Calculated properties

monoclinic ZrO2 (P21/c), Al on Zr's site next to a vacancy of O, charge +2, spin 1/2, on the O site with 3 Zr at a mean 2.09 Å, about C1 symmetry, nucleus: Zr with 7 O at 2.04 to 2.28 Å, 4.73 Å from the atom with the most spin / r²SCAN on HSE06 geometries (remark: the isotropic part is numerically unsure by about 3 MHz; the isotropic part lacks core polarization; in a test radical the isotropic part was over 25% off the all-electron value) / isotropic ⁹¹Zr HFCC -4.02 MHz
reaction Mo((CH3)3CN)2(N(CH3)2)2* → Mo((CH3)3CN)(N(CH3)2)2* + (CH3)3CN* on Mo(321) precovered with 1.8 (CH3)3CN per nm², A = 1.67 nm² / harmonic transition-state theory on RPBE//rev-vdW-DF2 (remark: it may split as it lands; may be too fast, as any rise to the separated fragments isn't counted; the reactant is unbound in this method, so this means little) / base-10 logarithm of the forward reaction rate constant in s⁻¹ at 200 °C -2.7 / base-10 logarithm of the forward reaction rate constant in s⁻¹ at 300 °C -0.2 / base-10 logarithm of the forward reaction rate constant in s⁻¹ at 400 °C 1.6
elemental ruthenium (Ru) (P63/mmc, no. 194), Ta randomly substituted for Ru, c = 3.1/100 per lattice site / r²SCAN on PBEsol geometries / N(EF) 0.77 states/(eV atom)
gas-phase protolysis Ni(Me-amd)2 + N2H4 → Ni(Me-amd)(NH2NH) + HMe-amd, HMe-amd: N,N'-dimethylacetamidine, Me-amd: N,N'-dimethylacetamidinate / ωB97X-D3(BJ) / entropy of activation at 298 K with respect to the free reactants (singlet channel, 1 bar standard state) -181.1 J/(mol K) / ZPVE term in the enthalpy barrier for the singlet channel with respect to infinitely separated reactants -0.8 kJ mol⁻¹
(0001) face of beta-Si3N4 carrying 6.0 NH2 sites and 6.0 NH sites per nm², gain peak (mostly the antisymmetric N-H stretch of hydrogen-bonded NH2 bonded to Hf and Si) in the infrared difference spectrum (after less before, reacting groups only, field normal to the surface, 20 cm-1 line width) of the step N-H* + HfCl4 → N-HfCl3* + HCl, simulation cell of 1.5 nm² / r²SCAN+rVV10 (remark: such values missed their lab check in r2SCAN+rVV10; the product may have lower forms) / harmonic vibrational wavenumber ν̃ 3468 1/cm
clean gold (111) surface, ordered monolayer of C6H6O (R-OH → RO* + ½ H2, R = phenyl), 3.43 molecules per square nanometre, with 1 in the computational cell / rev-vdW-DF2 (remark: this kind of calculation missed its lab check; such changes were mostly too negative; without the herringbone reconstruction) / work function shift relative to the uncoated surface -0.50 eV
hydroxylated α-cristobalite SiO2(101) (single silanols, 4.9 OH/nm²), reaction O-AlMe2* + H2O2 → O-AlMe(OOH)* + CH4 (co-reactant's ligand exchange; following O-H* + AlMe3 → O-AlMe2* + CH4; the grafted Al is bonded to one O and one OH of the surface), simulation cell of area 1.63 nm² / transition-state theory on HSE06-D3(BJ)//r²SCAN+rVV10 with a ωB97M-V cluster correction (remark: r2SCAN+rVV10 missed its lab check on barriers) / log_10 r for barrier crossing from the gas phase (r in s⁻¹ per unoccupied site, p = 1 Torr, T = 100 °C) -0.5 / log_10 r for barrier crossing from the gas phase (r in s⁻¹ per unoccupied site, p = 1 Torr, T = 200 °C) 0.0 / log_10 r for barrier crossing from the gas phase (r in s⁻¹ per unoccupied site, p = 1 Torr, T = 300 °C) 0.3 / log_10 r for barrier crossing from the gas phase (r in s⁻¹ per unoccupied site, p = 1 Torr, T = 400 °C) 0.5 / log10 of the first-order rate constant in s⁻¹ for barrier crossing from the adsorbed state at 100 °C 0.7 / log10 of the first-order rate constant in s⁻¹ for barrier crossing from the adsorbed state at 200 °C 3.2
indium zinc oxide (amorphous, 2 In per 1 Zn), In atom (bonded to 6 O at 2.17 to 2.42 Å), non-defective cell, melt-quench realization 7 / r²SCAN (remark: such values missed their lab check, which had only other elements; a learned potential made the glass) / nuclear quadrupole interaction constant C_Q(¹¹⁵In) -155 MHz / quadrupolar asymmetry parameter ηQ 0.69
intermediate of the gas-phase ligand exchange CoCp2 + Al(CH3)3 → Co(CH3)Cp + Al(CH3)2Cp, doublet, old and new bonds both present / ωB97X-D3(BJ) / Al–C distance (bond formed in the reaction) 2.14 Å / MBO(Al–C) for the bond formed during the reaction 0.76
near-interface As dangling bond with two As-Ga back bonds in Al2O3/As-terminated GaAs(001), 0.7 Å into the GaAs from interface 1, the upper As-terminated (001) face of GaAs against Al2O3, total charge 0, reaction: among the atoms of As-H + HF, a step that breaks As-H and F-H and forms As-As and H-H / r²SCAN (remark: one path at one site in one model; not checked against measurements) / energy of the final state with respect to the neutral passivated site alone and a free HF molecule -1.68 eV
anatase TiO2 (I41/amd), Cu on Ti's site, net spin 2 μB at charge -1 and 1 μB at charge -2 / DD-r²SCAN (remark: the carrier changes its orbital on the way; the host also self-traps holes; from an extrapolated curve; such barriers missed their lab check, and real ones can be far lower) / classical hole capture barrier at charge -2 from the configuration coordinate diagram 0.23 eV
1 ML H on diamond(111) (one H per topmost C atom), reaction C-H* + ZnEt2 → C-ZnEt* + C2H6 (ligand exchange on a hydrogen-ended surface), surface supercell of 0.88 nm² / r²SCAN+rVV10 / d(H–C) at the TS (bond formed) 1.63 Å / d(Zn–C) at the TS (bond formed) 2.38 Å / d(C–H) at the TS (bond cleaved) 1.69 Å / d(Zn–C) at the TS (bond cleaved) 2.15 Å / lower bound on the imaginary frequency of the transition state 1476 1/cm
4H-SiC (P63mc), Al on Si's site next to Al on Si's site, on the hexagonal site of Si and the hexagonal site of Si, net spin 1 μB at charge -1 and 0 μB at charge -2 / DD-r²SCAN (remark: the pair isn't bound at some charges; such values missed their lab check) / emission FWHM at 0 K for electron capture in charge state -1 0.42 eV / PL band width W(0 K) for hole capture by the -2 state 0.32 eV
an extra K atom in amorphous Ru72B28, relaxed from the largest voids, mean over sites / RPBE on r²SCAN geometries (remark: not checked against measurements; a learned potential made the glass; other atoms move most in some hops) / dissolution energy at the saddle point of the lowest-barrier hop, relative to bulk K 7.15 eV
H-free amorphous silicon oxycarbide with 9 at.% C (Si42C10O64 model), reaction Si-C + H2S → Si-SH + H-C of one molecule with one Si-C bond, r(Si–C) = 2.05 Å, one bond selected for low ETS, attacked Si CN = 2 (O) + 2 (C), leaving C CN = 4 (Si), θ(Si–C–Si) = 100°/101°/113° to this bond / transition-state theory on r²SCAN+rVV10 (remark: not checked against measurements; the glass is a bond-switching model; may be several orders of magnitude too high; no tunnelling or back reaction) / log10 of the reaction rate constant k in s⁻¹ at 25 °C, starting from the molecular precursor state beside the bond -22.9 / log10 of the reaction rate per bond in s⁻¹ at 25 °C, in equilibrium with the gas at 1 bar -23.0
pristine W(100), one impact of a neutral 15 eV He atom, θ = 0°, trajectory passing 1.86 Å from one outermost W and 1.91 Å from a second outermost W, substrate at 0 K / r²SCAN molecular dynamics (remark: not checked against measurements; a longer run might end differently; one trajectory, not a mean) / relaxed depth of the remaining He relative to the host's highest atom, positive below -6.8 Å / distance from the He that stays to the nearest W atom (after relaxing) 6.99 Å / number of the slab's bonds left broken between the atoms that remain, after relaxing 0.00
gallium monoarsenide (GaAs), S-vacancy pair (SAs–VGa), charge 0, spin 1, about Cs symmetry, nucleus: As with 4 Ga at 2.45 to 2.48 Å, 4.09 Å from the atom with the most spin, mean of 2 alike / HSE (remark: the ground state is unsure) / quadrupole coupling constant e²qQ/h of ⁷⁵As 16.0 MHz / electric field gradient asymmetry parameter 0.43 / site spin magnetisation (Voronoi-cell integration) 0.044 electrons / s-projected spin magnetization within the atom's PAW sphere 0.001 electrons / p-projected spin magnetization within the atom's PAW sphere 0.026 electrons
S_O near the interface of monolayer WS2 capped with amorphous HfO2, 3-coordinated site (all Hf) in amorphous HfO2, 1.3 Å away from interface 1 / HISS (remark: one site in one model; a metastable level in HSE06; the same calculation in HSE06 missed its lab check) / defect level (+1/0) above the valence band edge of monolayer WS2 0.29 eV
the reaction TiCpCl3* → Ti(cyclo[CCHCHCHCH])Cl3* + H* on Al-terminated γ-TiAl(110) precovered with 5.8 C2H5 per nm², 1.37 nm² cell / r²SCAN+rVV10//rev-vdW-DF2 (remark: the same calculation in rev-vdW-DF2 missed its lab check on clean surfaces' barriers; the surface itself rearranges; may include a further rebuilding of the surface; the slab's lower magnetic state isn't used; it binds differently on the clean surface) / coverage-induced shift of the transition-state energy from its clean-surface value, both relative to the gas phase 2.05 eV
gaseous PtHMe(cod), name: (1,5-cyclooctadiene)hydrido(methyl)platinum / ωB97M-V without VV10//ωB97X-D3(BJ) / μ 4.06 D
the aqueous cleavage of the Ge-O bond of Ge(OH)-OGeOH (a cluster model of GeO) by HF, 3 further explicit waters, etchant at 1 mol/L, an alternative to the lowest path found, associative path / PBE0-D3(BJ)/SMD//B3LYP-D4 (remark: this method missed its lab check; rough, as a constrained structure stands in for a saddle) / ΔG‡ at 25 °C (maximum rise in G from the reactants or any prior minimum) 27.5 kJ mol⁻¹
YF3 (010) surface, ligand transfer F* + HCl → Cl* + HF, which hands Cl to a top Y atom (originally bonded to 8 F), cell area 1.66 nm² / rev-vdW-DF2//r²SCAN+rVV10 (remark: r2SCAN+rVV10 missed its lab check on barriers; a lower path may exist; a more strongly bound state lies off this path) / overall barrier including desorption (largest rise from any state to a later one) 0.57 eV
indium gallium oxide (amorphous, 2 In per 1 Ga), O atom (bonded to 3 In and 1 Ga; 2.77 Å from the defect) at an O vacancy holding one H (charge -1; as H on metal; the missing O was bonded to 1 In and 2 Ga; nearest metals Ga at 1.8 Å, Ga at 2.0 Å, In at 2.4 Å, Ga at 2.8 Å and In at 3.1 Å) / r²SCAN (remark: such values missed their lab check; a learned potential made the glass; it may ionize in a larger cell; metals trap two of the electrons, and in HSE06 such forms are almost never as stable as charge +1) / ¹⁷O quadrupolar coupling constant C_Q 2.67 MHz / quadrupolar asymmetry parameter ηQ 0.33
the reaction HCl* → Cl* + H* on Si-terminated MnP-type RhSi(011) (axes b < a < c) precovered with 15.2 F per nm², 1.58 nm² cell / harmonic transition-state theory on RPBE//rev-vdW-DF2 (remark: the surface itself rearranges; the layer rearranges into a lower form than its reference; an adsorbed state may be short-lived; the layer has a lower arrangement that the search missed; may include a further rebuilding of the surface; the layer is metastable; only an estimate, as no saddle converged; may be too fast, as any rise to the separated fragments isn't counted; a reactant or product has no intact minimum) / common logarithm of the rate constant of the back reaction in s⁻¹ per site, at 300 °C and unit coverages 5.6
bare CoSi2(111), ending in a Si-Co-Si trilayer, ordered monolayer of the thiol C10H5F17S (R-SH → RS* + ½ H2, R = 1H,1H,2H,2H-perfluorodecyl), 2.73 molecules per square nanometre, with 1 in the computational cell / r²SCAN+rVV10 on rev-vdW-DF2 geometries (remark: this kind of calculation missed its lab check; such changes were mostly too negative) / work function shift relative to the uncoated surface -0.28 eV
gallium mononitride (GaN), Ga-site K (KGa), charge +1, spin 3/2, about Cs symmetry, nucleus: Ga with 4 N at 1.92 to 1.94 Å, 1.94 Å from the atom with the most spin, mean of 4 alike / PBEsol on HSE06 geometries (remark: a state with opposed spins is lower; the ground state is unsure) / ⁶⁹Ga quadrupole coupling constant 11.6 MHz / site spin magnetisation (Voronoi-cell integration) -0.003 electrons
monolayer of MoS2, then modified (S replaced by 2 O: 2.9 per nm²), recoil ejection of MoO from the surface, outward-normal kick to the whole MoO group, 1 Mo-S and 3 Mo-O bonds to the surface, Mo 1.53 Å below the highest atom, 1.40 nm² cell, 0 K / RPBE on r²SCAN geometries (remark: not checked against measurements) / unrelaxed binding energy of MoO (cost of removal as a neutral unit, all atoms fixed) 8.43 eV
α-aluminum(III) oxide, N-Cu pair (N_{O}–Cu_{i}), charge +1, spin 1/2, about C1 symmetry, nucleus: O with 4 Al at 1.91 to 2.08 Å and 1 Cu at 1.96 Å, 1.96 Å from the atom with the most spin / r²SCAN on HSE06 geometries (remark: in a test radical the isotropic part was over 25% off the all-electron value) / isotropic ¹⁷O HFCC -31.8 MHz / electron–nuclear dipolar coupling constant T for ¹⁷O (A∥ = A_iso + 2T) -11.1 MHz
SiH3Cl/C54-TiSi2(111) (Si termination, Br precoverage 8.8 nm⁻²), A = 1.36 nm² / RPBE//rev-vdW-DF2 (remark: the same calculation in rev-vdW-DF2 missed its lab check on clean surfaces; the surface itself rearranges; the layer rearranges into a lower form than its reference; the search may have missed a lower arrangement of the layer; may include a further rebuilding of the surface; the layer is metastable) / adsorbate binding energy (negative = attractive) 0.17 eV
N-doped amorphous In-Zn-O (one N_O, In:Zn = 5:1), charge +1, as N bonded to an O, with O bonded to Zn at 1.97 Å, In at 2.22 Å, In at 2.34 Å, and N bonded to In at 2.14 Å, In at 2.17 Å, In at 2.44 Å / r²SCAN (remark: a learned potential made the glass; in a larger cell the conduction band may take its electrons) / R_O-N 1.591 Å / highest harmonic LVM wavenumber of the defect in a rigid host 720 1/cm / net Bader charge of that oxygen atom -0.93 e / net Bader charge of that nitrogen atom -0.91 e
amorphous In-Ga-Zn oxide (In:Ga:Zn = 1:1:4), O atom (bonded to 1 Ga and 2 Zn at 1.83 to 1.96 Å) (the lower in coupling of 2 such), defect-free, quenched sample 5 / HSE06 on r²SCAN geometries (remark: such values missed their lab check; a learned potential made the glass) / ¹⁷O quadrupolar coupling constant C_Q 4.92 MHz
aluminium nitride (AlN), N-site Sb (SbN), M_tot = 3 μ_B at q = +3, M_tot = 2 μ_B at q = +2 / r²SCAN + one-dimensional multiphonon theory with HSE06 coupling (remark: the spin is unsure; other routes probably dominate; the repulsion is overstated; such values missed their lab check badly, and real capture can be far faster) / direct MPE hole capture cross section at 300 K (initial charge +2) 1.2e-22 cm²